{"formula": "interstitial H at the CoSi2(001)/Si(001) interface with half a monolayer of Co", "case": "1.69 x 10^14 cm^-2", "xc": "r2SCAN", "remark": "the contact is strongly strained; an idealized interface; this method failed its lab check", "ΔE (main interface site → interstitial site in Si interior) [eV]": 1.90, "E(interstitial at interface) − E(main interface site) [eV]": 0.00, "energy of an interstitial in CoSi2 away from the interface, relative to the main interface site [eV]": 1.01}
{"formula": "ZnS0.3125Se0.6875/ZnSe on ZnS0.3125Se0.6875(001)", "xc": "HSE06 + spin-orbit coupling", "CBO (ZnSe − ZnS0.3125Se0.6875) [eV]": -0.033, "VBO (ZnS0.3125Se0.6875 − ZnSe) [eV]": -0.196, "theoretical bandgap of ZnS0.3125Se0.6875 [eV]": 2.560, "theoretical bandgap of ZnSe [eV]": 2.331}
{"formula": "InxGa1−xSb (x = 0.8125)/indium antimonide, (110) orientation, at the in-plane lattice constant of InSb", "xc": "HSE06 + spin-orbit coupling", "remark": "a layer has next to no gap", "CBO (InSb − In0.8125Ga0.1875Sb) [eV]": 0.111, "VBO (In0.8125Ga0.1875Sb − InSb) [eV]": 0.039, "theoretical bandgap of In0.8125Ga0.1875Sb [eV]": -0.073, "theoretical bandgap of InSb [eV]": 0.077}
{"formula": "AgRu/a-ZrO2 interface", "xc": "r2SCAN", "remark": "a learned potential made the glass", "vacuum WF of the gate electrode with the dielectric removed [eV]": 4.095, "unrelaxed work of adhesion [J/m^2]": 0.552}
{"formula": "tetragonal CoPt(001) on a cubic terbium arsenide (100) substrate", "xc": "r²SCAN+rVV10", "separation work [J/m^2]": 2.47, "shortest nearest-neighbor distance across the interface [angstrom]": 2.62, "contact potential difference V_CPD [eV]": 1.25}
{"formula": "C2/m Al2O3(100) on P42/mnm IrO2(101)", "xc": "r²SCAN+rVV10", "remark": "an idealized interface; this method failed its lab check", "clamped-ion inverse interface capacitance [m²/F]": 1.4, "clamped-ion equivalent oxide thickness change ΔEOT [angstrom]": 0.5}
{"formula": "1L-gallium(II) sulfide/1L-germanium monohydride", "xc": "HSE06 with r²SCAN's spin-orbit shift", "theoretical bandgap of GeH [eV]": 1.952, "theoretical bandgap of GaS [eV]": 3.297}
{"formula": "hexagonal Pm(0001) on top of cubic magnesium sulfide (100)", "xc": "r²SCAN+rVV10 with HSE06 band edges", "remark": "this method failed a lab check: a barrier's change between two metals on one substrate; 4f levels left out", "electron injection barrier [eV]": 0.33, "hole injection barrier [eV]": 3.50}
{"formula": "rhodium silicide/silicon(001), with interfacial Li", "xc": "r2SCAN", "interfacial energy [J/m^2]": 1.06}
{"formula": "Pd(111) on LiTaO3(10−10) (lithium niobate structure)", "xc": "r²SCAN+rVV10 with HSE06 band edges", "electron injection barrier [eV]": 2.10}
{"formula": "orthorhombic LaRh(010) on top of cubic potassium hexafluorosilicate (111)", "xc": "r²SCAN+rVV10 with HSE06 band edges", "remark": "this method failed a lab check: a barrier's change between two metals on one substrate", "electron injection barrier [eV]": 1.91, "hole injection barrier [eV]": 8.30}
{"formula": "tetragonal cadmium tin phosphide (110) on a tetragonal cadmium tin arsenide (110) substrate", "xc": "r²SCAN+rVV10", "separation work [J/m^2]": 1.49, "distance between the closest film and substrate atoms [angstrom]": 2.53, "dipole-induced energy shift at the interface [eV]": 0.13}